When an O atom (bonded to 2 In and 1 Zn; 3.86 Å from the defect) at interstitial H (charge -1; as a hydroxyl; nearest metals In at 2.5 Å, In at 2.8 Å, In at 2.8 Å, In at 3.1 Å and In at 3.4 Å) in amorphous In-Zn-O with In:Zn = 2:1 is calculated with HSE06 on r²SCAN geometries (remark: such values missed their lab check; a learned potential made the glass; metals trap two of the electrons, and in HSE06 such forms are almost never as stable as charge +1; includes a lasting rearrangement of the glass), the quadrupole coupling C_Q of ¹⁷O is 5.34 MHz. We ran r²SCAN+rVV10 on the reaction In(CH3)3(g) + NH2* → NH(In(CH3)2)* + CH4(g) (exchange with a surface group; the two bonds swap partners) at a surface Ga atom on H-passivated GaN(0001), except at the reaction site (75% H coverage of the top-layer atoms, H bonded to a neighbouring Ga, lateral cell area 1.05 nm²) (remark: the saddle covers only a later part of the step; the surface rearranged as it relaxed) and found that its zero-point correction to the activation barrier (from an intermediate) is -0.18 eV and its zero-point correction to the transition-state energy (relative to the separated reactants) is -0.09 eV.